{"formula": "SrLa2Bi9", "sg": "P4/mmm, No. 123", "case": "germanium at the bismuth position (site 2 of 4), substitution level 1/18", "xc": "SCAN+rVV10", "density of states within about 0.4 eV of the Fermi level [states/eV per atom]": 0.527}
{"formula": "phenacite-type zinc germanate", "xc": "optB88-vdW", "computed widest gap near the Fermi level [eV]": 2.235, "computed gap between filled and empty levels [eV]": 2.235, "measured": "band gap 4.68 eV"}
{"formula": "ZrPdIn2", "case": "(001) film, about 10 Å thick (on the ordered crystal's own axes), with Ga for the outermost In", "xc": "DFT-HSE06", "work function [eV]": 4.19}
{"formula": "K2Ca2SbBi", "sg": "P4mm", "case": "Ge substituting for Bi, 1 in 4", "xc": "DD-r2SCANH", "remark": "doubtful", "computed widest gap near the Fermi level [eV]": 1.104}
{"formula": "Fe3N2", "sg": "Pnma, No. 62", "case": "(0 0 1) surface, 16.5 Å thick film", "xc": "DFT-HSE06", "remark": "doubtful: it includes the strain energy of another functional's geometry", "surface energy [J/m2]": 1.66}
{"formula": "MnPt3", "sg": "P63/mmc, No. 194", "case": "(0001) surface, 6.8 Å thick film", "xc": "HSEsol", "computed band gap [eV]": 0.00}
{"formula": "Cs2GeI4", "sg": "I4/mmm, No. 139", "xc": "DFT (LDA)", "computed smallest direct gap [eV]": 1.063}
{"formula": "Ti4AlN3", "sg": "P63/mmc, No. 194", "xc": "PBEsol+DMFT", "largest lasting moment of a d shell in the paramagnet [μB]": 0.089, "largest instantaneous moment of a d shell [μB]": 1.536}
{"formula": "BaMgTe2O7", "sg": "Ama2, No. 40", "case": "strontium at the barium position, substitution level 1/4", "xc": "r2SCANh", "computed widest gap near the Fermi level [eV]": 3.633, "computed gap between filled and empty levels [eV]": 3.633}
{"formula": "Y2AgGa9", "sg": "P4/mmm, No. 123", "case": "neutral yttrium monovacancy, cell size N_atoms = 24", "xc": "DFT-r2SCAN", "density of states within about 0.4 eV of the Fermi level [states/eV per atom]": 0.345}
{"formula": "Y3Ag2Si4", "sg": "C2/m, No. 12", "case": "(0 1 0) surface, 6.3 Å thick film", "xc": "DFT-PBEsol", "density of states within about 0.2 eV of the Fermi level [states/eV per atom]": 0.618}
{"formula": "CaBiO2I", "sg": "I4mm, No. 107", "xc": "DFT-HSE06", "computed band gap [eV]": 2.79}